As substituting for Si at the Σ19 (331)[1-10] symmetric tilt grain boundary in diamond-cubic Si, substituting for Si 1.2 Å from the boundary plane, charge +1, one solute atom per 0.97 nm²
functional: r2SCAN
remark: not checked against measurements; no finite-size charge correction
E_seg relative to a substitutional site in bulk Si (negative if bound): -0.10 eV